First-principles data

## pristine (001) facet of m-HfO2, surface Hf atom (bonded to 4 O, and to 2 C of the adsorbate; 0.8 Å below the adsorbate-free surface's top heavy atom) beside intact adsorbed RuCp2, adsorbed at an areal density of 0.95/nm²
r²SCAN on r²SCAN+rVV10 geometries results
remark: the surface is metastable, as it has a lower form; a bond of the surface opens; less sure, as electrons probably drifted into a level that the hole pulls down
q_Bader(Hf) with the core hole (hole charge included): 2.60 e